Computed values

* antiperovskite Nd3InN, (110) slab: DFT-r2SCAN surface energy γ 1.21 J/m^2
* calcium metaniobate (space group Pnma), (010) slab: DFT-r2SCAN surface energy γ 0.90 J/m^2
* Cu2GeO3 (space group Cc), (010) slab: DFT-r2SCAN surface energy γ 0.12 J/m^2
* Fe6Ga2Al (space group P-3m1), (0001) surface: DFT-r2SCAN surface energy γ 1.56 J/m^2
* SrGeTeO6 (space group P312), (0001) slab: DFT-r2SCAN surface energy γ 1.05 J/m^2
* DyPdSn (space group Pnma), (210) slab: DFT-r2SCAN surface energy γ 1.19 J/m^2
* InNb3O9 (space group P2_1/m), (010) slab: DFT-r2SCAN surface energy γ 1.06 J/m^2
* Ag2HgSiTe4 (space group I-4), (102) slab: r2SCAN+rVV10 surface energy γ 0.40 J/m^2